First-principles data

aqueous [VO(H2PO4)(H3PO4)(OH)(H2O)2]⁺, octahedral, singlet, ligand bound by 2 phosphoryl O, protonated at phosphoryl O ×5; ligand, in any protonation state: phosphate by B3LYP-D4/C-PCM with 12 explicit outer waters → average V–O bond distance for coordinated phosphoryl groups 1.933 Å, average V=O bond length 1.563 Å, average vanadium–hydroxide bond distance 1.758 Å, average V–OH₂ bond length 2.285 Å, number of hydrogen bonds donated to outer-sphere water molecules 7, number of H-bonds accepted by the solute from the outer waters 4